Simulation summary

According to r²SCAN, a Cd_In center (site 1 of 4) in ordered In0.5Ga0.5P0.875As0.125 (Cm, no. 8) (substituted fraction x = 1/12) has a cell length a of 13.45 Å, a lattice parameter b of 4.019 Å, a c-axis lattice parameter of 13.97 Å, a doped-site bond distance d_avg, averaged over the 4 nearest neighbours of 2.520 Å and a volume change per atom of -0.173 %. At the r²SCAN level, NaHF2 (Pnnm, no. 58) shows a cell length a of 4.690 Å and a lattice parameter b of 5.465 Å. According to r²SCAN, an Al_Ge center (site 1 of 2) in Hf3Ge3N8 (C2, no. 5) (substituted fraction x = 1/6) has a cell length a of 9.655 Å, a lattice parameter b of 7.466 Å, a c-axis lattice parameter of 6.682 Å, a doped-site bond distance d_avg, averaged over the 4 nearest neighbours of 1.955 Å and a volume change per atom of 0.193 %. At the r²SCAN level, an I_Se center in Cd6SeTe5 (P1, no. 1) (substituted fraction x = 1/4) shows a cell length a of 4.638 Å, a lattice parameter b of 7.522 Å, a c-axis lattice parameter of 12.21 Å, a doped-site bond distance d_avg, averaged over the 4 nearest neighbours of 3.095 Å and a volume change per atom of 2.114 %. At the r²SCAN level, MgSc4Ag5 (P4/mmm, no. 123) shows a cell length a of 3.369 Å, a c-axis lattice parameter of 17.27 Å, a calculated density of 6.300 g/cc, a mean nearest-neighbour distance of 2.936 Å and a shortest interatomic distance of 2.907 Å. At the r²SCAN level, MnFe3Ni8 (F222) shows a cell length a of 4.978 Å, a lattice parameter b of 7.162 Å and a c-axis lattice parameter of 14.99 Å. At the r²SCAN level, Cu2Si (P-62m, no. 189) shows a cell length a of 6.901 Å, a c-axis lattice parameter of 2.625 Å, a calculated density of 7.140 g/cc, a mean nearest-neighbour distance of 2.472 Å and a shortest interatomic distance of 2.432 Å. According to r²SCAN, PtPd2Ni9 (P4/mmm, no. 123) has a cell length a of 3.614 Å and a c-axis lattice parameter of 10.84 Å. At the HSE level, high-pressure clinoenstatite (MgSiO3) (C2/c, no. 15) shows a cell length a of 9.427 Å, a lattice parameter b of 8.853 Å, a c-axis lattice parameter of 5.010 Å and a β angle of the conventional unit cell of 103.1 degrees. According to r²SCAN, Hf3AuN (Pm-3m, no. 221) has a cell length a of 4.385 Å. At the r²SCAN level, In3O4 (I41/amd, no. 141) shows a cell length a of 6.566 Å and a c-axis lattice parameter of 9.277 Å. According to r²SCAN, a Fe_B center in zinc blende BP (F-43m, no. 216) (substituted fraction x = 1/27) has a cell length a of 4.553 Å, a doped-site bond distance d_avg, averaged over the 4 nearest neighbours of 2.101 Å and a volume change per atom of 1.372 %. At the GGA-PBEsol level, PtNi2 (I41/amd) shows a cell length a of 3.631 Å, a c-axis lattice parameter of 21.97 Å, a calculated density of 14.33 g/cc, a mean nearest-neighbour distance of 2.538 Å and a shortest interatomic distance of 2.533 Å. According to r²SCAN, a Pb_In center in ordered In0.5Ga0.5P0.25As0.75 (Cmm2, no. 35) (substituted fraction x = 1/8) has a cell length a of 8.243 Å, a lattice parameter b of 8.277 Å, a c-axis lattice parameter of 5.917 Å, a doped-site bond distance d_avg, averaged over the 4 nearest neighbours of 2.739 Å and a volume change per atom of 1.590 %. At the r²SCAN level, Hf4AuGeN2 (P-6m2) shows a cell length a of 3.245 Å and a c-axis lattice parameter of 13.59 Å. At the r²SCAN level, a Cd_In center (next to 1 Ag, 6 In and 4 Ni) in Ni5AgIn9 (P31m, no. 157) (doped with 11.1% cadmium) shows a cell length a of 7.642 Å, a c-axis lattice parameter of 5.406 Å, a doped-site bond distance d_avg, averaged over the 11 nearest neighbours of 2.951 Å and a volume change per atom of -0.271 %. At the HSE level, Ba2SrPbSe4 (P2/m, no. 10) shows a cell length a of 7.863 Å, a lattice parameter b of 4.547 Å and a c-axis lattice parameter of 7.884 Å. At the r²SCAN level, F substituting for B in TiB (Pnma) (1 in 16) shows a cell length a of 6.069 Å, a lattice parameter b of 3.063 Å, a c-axis lattice parameter of 4.604 Å, a doped-site bond distance d_avg, averaged over the 2 nearest neighbours of 2.065 Å and a volume change per atom of 1.003 %. At the r²SCAN level, a B_Si center in Li2CdSiO4 (Pmn21, no. 31) (substituted fraction x = 1/4) shows a cell length a of 6.454 Å, a lattice parameter b of 5.288 Å, a c-axis lattice parameter of 5.000 Å, a doped-site bond distance d_avg, averaged over the 4 nearest neighbours of 1.485 Å and a volume change per atom of -2.436 %. According to r²SCAN, a Cl_C center in Nb8CN4 (P4/mmm, no. 123) (substituted fraction x = 1/4) has a cell length a of 4.405 Å, a c-axis lattice parameter of 8.728 Å, a doped-site bond distance d_avg, averaged over the 6 nearest neighbours of 2.492 Å and a volume change per atom of 1.312 %. At the r²SCAN level, a Mo_Ir center in L10 VIr (substituted fraction x = 1/16) shows a cell length a of 2.748 Å, a c-axis lattice parameter of 3.637 Å, a doped-site bond distance d_avg, averaged over the 12 nearest neighbours of 2.758 Å and a volume change per atom of 0.679 %. According to r²SCAN, HgGe2S2 (R-3m) has a cell length a of 3.600 Å and a c-axis lattice parameter of 32.37 Å. At the r²SCAN level, Tl substituting for Pb in CsPbCO3F (P-6m2) (1 in 6) shows a cell length a of 5.408 Å, a c-axis lattice parameter of 4.972 Å and a volume change per atom of -0.496 %. According to HSE, In substituting for Bi in Bi2Se3O10 (C2/c) (1 in 4) has a cell length a of 15.35 Å, a lattice parameter b of 8.081 Å, a c-axis lattice parameter of 8.014 Å, a doped-site bond distance d_avg, averaged over the 7 nearest neighbours of 2.358 Å and a volume change per atom of -0.631 %.